According to a test of r2SCAN+U+rVV10's magnetic order (no splitting calculated), FeCr₂Cl₆ (space group Pnnm) has an average altermagnetic splitting ⟨ΔE⟩ from HSE06 of 0.000 eV.